Computed values

At the r2SCAN meta-GGA level, W at the (10-13)[1-210] symmetric tilt grain boundary in hcp Ru (substituting for Ru, 1.5 solute atoms per nm²) shows a shortest W-Ru distance of 2.72 Å, a Bader charge of the W solute of 0.89 e and an expansion normal to the boundary, relative to the clean one of 0.01 Å.